Calculated properties

| compound | system | theory | remark | result |
|---|---|---|---|---|
| monoclinic HfO2(-111) hydroxylated to 2.3 terminal OH/nm² and 2.3 bridging OH/nm², with 2.3 H2O/nm² | reaction O-H* + HfCl4 → O-HfCl3* + HCl (first ligand exchange), 1.31 nm² supercell | HSE06-D3(BJ)//r2SCAN+rVV10 | - | computed thin-slab band gap including surface states before the reaction 5.85 eV; vacuum-aligned highest occupied eigenvalue of the initial slab -7.28 eV; pre-reaction slab LUMO (vs. vacuum) -1.43 eV |
| α-cristobalite SiO2(101) slab with 4.9 single Si–OH groups per square nanometer of surface | reaction O-Si(OEt)3* + NH2 → O-Si(OEt)2(OCHMe)* + NH3 (hydrogen abstraction by a radical; following O-H* + Si(OEt)4 → O-Si(OEt)3* + EtOH; the grafted Si is bonded to one O of the surface), 1.63 nm² supercell | HSE06-D3(BJ)//r2SCAN+rVV10 | - | computed thin-slab band gap including surface states before the reaction 7.06 eV; vacuum-aligned highest occupied eigenvalue of the initial slab -8.00 eV; pre-reaction slab LUMO (vs. vacuum) -0.94 eV; computed thin-slab band gap including surface states at the transition state 3.22 eV; computed thin-slab Eg including surface states after reaction and desorption of any gaseous byproduct 3.67 eV; E_HOMO (slab, vs. vacuum, after reaction, any gas product removed) -4.82 eV |
| Ge(110):H (1 H per top Ge) | etch step (*Ge)(*GeH)GeCl2 → the surface without it + GeCl2(g) (GeCl2 leaving; once the site has reacted with 1 HCl), 1.36 nm² surface cell | r2SCAN+rVV10 | its k-points omit Γ, so the gap may be too wide | computed band gap of the thin slab before the reaction step, including surface states 1.72 eV; computed band gap of the thin slab at the transition state, including surface states 0.65 eV; computed Eg (thin slab with surface states, after the step, any gaseous product desorbed) 1.41 eV |
| amorphous InGaZnO4 with 6.9 OH per nm² | reaction O-H* + Sn(iPr)(NMe2)3 → O-Sn(iPr)(NMe2)2* + HNMe2 (first ligand exchange), 1.16 nm² cell | HSE06-D3(BJ)//r2SCAN+rVV10 | one patch of a glass that a learned potential made | computed thin-slab band gap including surface states before the reaction 3.00 eV; vacuum-aligned highest occupied eigenvalue of the initial slab -6.69 eV; pre-reaction slab LUMO (vs. vacuum) -3.68 eV; computed thin-slab band gap including surface states at the transition state 2.34 eV; computed thin-slab Eg including surface states after reaction and desorption of any gaseous byproduct 2.96 eV; E_HOMO (slab, vs. vacuum, after reaction, any gas product removed) -5.77 eV |
| β-Ga2O3(010) surface without terminating groups | etch step CF3I(g) → CF3 (on 1 O) + I (on 2 Ga), with the surface's Ga-O formed, and Ga-O and Ga-O parted (CF3I breaking its C-I bond), 1.37 nm² surface cell | HSE06-D3(BJ)//r2SCAN+rVV10 | its electronic state is in doubt; the surface is metastable, as it has a lower form | computed band gap of the thin slab at the transition state, including surface states 1.11 eV |
| clean alpha-Al2O3 (0001) | etch step CF3I(g) → CF3 (on 1 O) + I (on 1 Al), with the surface's O-Al and O-Al formed (CF3I breaking its C-I bond), 1.37 nm² surface cell | HSE06-D3(BJ)//r2SCAN+rVV10 | - | computed band gap of the thin slab before the reaction step, including surface states 6.16 eV; pre-reaction highest occupied energy level of the slab with respect to vacuum -7.44 eV; E_LUMO (slab, before reaction, vs. vacuum) -1.28 eV; computed post-reaction thin-slab bandgap (products adsorbed, surface states included) 4.09 eV |
| β-Si3N4(10-10) with 4.5 NH2 and 4.5 NH per nm² | etch step (*N)SiF3 + H2O(g) → *NH + SiF3(OH)(g) (H2O breaking the last Si-N back bond; once the site has reacted with 2 HF; the site also has a dative bond to *NH2), 1.32 nm² cell | HSE06-D3(BJ)//r2SCAN+rVV10 | - | computed band gap of the thin slab before the reaction step, including surface states 4.70 eV; pre-reaction highest occupied energy level of the slab with respect to vacuum -5.64 eV; E_LUMO (slab, before reaction, vs. vacuum) -0.94 eV; computed band gap of the thin slab at the transition state, including surface states 4.55 eV; computed Eg (thin slab with surface states, after the step, any gaseous product desorbed) 4.59 eV; highest occupied eigenvalue of the reacted slab, referenced to the vacuum level, with no gas-phase products present -5.46 eV |
| Si(110):H (1 H per top Si) | etch step (*Si)(*SiH)2SiH + H2O2(g) → (*Si)(*SiH)SiH(OH) + *SiH(OH) (H2O2 breaking the Si-Si chain bond), 1.25 nm² surface cell | HSE06-D3(BJ)//r2SCAN+rVV10 | its k-points omit Γ, so the gap may be too wide | computed band gap of the thin slab before the reaction step, including surface states 2.51 eV; pre-reaction highest occupied energy level of the slab with respect to vacuum -5.55 eV; E_LUMO (slab, before reaction, vs. vacuum) -3.04 eV; computed Eg (thin slab with surface states, after the step, any gaseous product desorbed) 2.48 eV; highest occupied eigenvalue of the reacted slab, referenced to the vacuum level, with no gas-phase products present -5.53 eV; lowest unoccupied energy level of the slab relative to vacuum after the reaction step and removal of any gaseous product -3.05 eV |
| bare bixbyite In2O3(111) | etch step Cl2(g) → Cl (on 1 In and 1 O) + Cl (on 2 In), with the surface's In-O parted (Cl2 breaking its Cl-Cl bond), 1.78 nm² cell | r2SCAN+rVV10 | - | computed band gap of the thin slab before the reaction step, including surface states 1.39 eV; computed band gap of the thin slab at the transition state, including surface states 1.37 eV; computed post-reaction thin-slab bandgap (products adsorbed, surface states included) 1.39 eV |
| diamond(111), with one H on each top C atom | etch step (*C)3CH + CH3(g) → (*C)3C• + CH4(g) (CH3• taking H), 0.88 nm² cell | HSE06-D3(BJ)//r2SCAN+rVV10 | its k-points omit Γ, so the gap may be too wide | computed band gap of the thin slab before the reaction step, including surface states 3.75 eV; pre-reaction highest occupied energy level of the slab with respect to vacuum -4.41 eV; E_LUMO (slab, before reaction, vs. vacuum) -0.66 eV; computed band gap of the thin slab at the transition state, including surface states 2.55 eV; computed Eg (thin slab with surface states, after the step, any gaseous product desorbed) 3.02 eV; highest occupied eigenvalue of the reacted slab, referenced to the vacuum level, with no gas-phase products present -4.52 eV |
| (2×1) Si0.5Ge0.5(100) with one fluorine atom chemisorbed on each atom of the surface dimers | etch step (*Si)GeF3 + HF(g) → *SiH + GeF4(g) (HF breaking the last Ge-Si back bond; once the site has reacted with 2 F2), at the Ge that starts bonded to F at 1.70, F at 1.76, F at 1.76, F at 2.27 and Si at 2.37 Å, whose 2.37 Å bond breaks, 1.22 nm² cell | HSE06-D3(BJ)//r2SCAN+rVV10 | its k-points omit Γ, so the gap may be too wide; may include the relief of strain in an etched pit; one random arrangement of the alloy; other bonds change too | computed Eg (thin slab with surface states, after the step, any gaseous product desorbed) 2.07 eV; highest occupied eigenvalue of the reacted slab, referenced to the vacuum level, with no gas-phase products present -7.36 eV; lowest unoccupied energy level of the slab relative to vacuum after the reaction step and removal of any gaseous product -5.29 eV |
| bare (10-10) surface of AlN | etch step CF3I(g) → CF2 (on 1 Al) + F (on 1 Al) + I (on 1 Al), where the CF2 is held only through its F, with no bond from its C to the surface (CF3I breaking its C-I bond), 0.93 nm² surface cell | HSE06-D3(BJ)//r2SCAN+rVV10 | - | computed band gap of the thin slab before the reaction step, including surface states 3.89 eV; pre-reaction highest occupied energy level of the slab with respect to vacuum -6.34 eV; E_LUMO (slab, before reaction, vs. vacuum) -2.45 eV; computed band gap of the thin slab at the transition state, including surface states 1.58 eV |